AgSc(SO4)2 (C2/m)
functional: DFT (r2SCAN)
electron mass (along b): 1.4 m_e
electron mass (at 2° from a): 5.6 m_e
electron mass (at 2° from the normal to the ab plane): 22 m_e

potassium ferricyanide (red prussiate of potash), 1M polytype
functional: DFT (r2SCAN)
electron mass (at 18° from a): 20 m_e
electron mass (along b): 27 m_e
electron mass (at 18° from the normal to the ab plane): 33 m_e

TaOI2 (C2/m)
functional: r2SCAN+rVV10
electron mass (along b): 0.53 m_e
electron mass (at 5° from c): 0.77 m_e
electron mass (at 5° from the normal to the bc plane): 4.0 m_e

ZnPuF6·3H2O (C2/c)
functional: DFT (r2SCAN)
electron mass (at 2° from c): 27 m_e

C6H3ONCl4 (P-1)
functional: r2SCAN+rVV10
electron mass (at 17° from the normal to the ab plane): 2.1 m_e
electron mass (at 17° from a): 3.2 m_e

Li2AgRhBr6 (R3)
functional: DFT (r2SCAN)
electron mass (in the ab plane): 1.9 m_e
electron mass (along c): 1.2 m_e

K4O(NO2)2 (Ccce)
functional: DFT (r2SCAN)
electron mass (along c): 21 m_e
electron mass (along a): 22 m_e
electron mass (along b): 25 m_e

TbErCu2O4 (P-3m1)
functional: DFT (r2SCAN)
electron mass (in the ab plane): 0.79 m_e
electron mass (along c): 0.77 m_e

La2CuInS5 (Cmc2_1)
functional: DFT (r2SCAN)
electron mass (along a): 0.27 m_e
electron mass (along b): 0.31 m_e
electron mass (along c): 0.63 m_e

Cs2MnTiTe4 (Fddd)
functional: r2SCAN+rVV10
electron mass (along a): 1.2 m_e
electron mass (along b): 2.6 m_e
electron mass (along c): 9.5 m_e

C9H13NO2S (P2_1)
functional: r2SCAN+rVV10
electron mass (along a): 3.7 m_e
electron mass (along b): 5.3 m_e
electron mass (normal to the ab plane): 36 m_e

Ca2MnF6 (P42/mnm)
functional: r2SCAN+U
electron mass (in the ab plane): 0.59 m_e
electron mass (along c): 0.58 m_e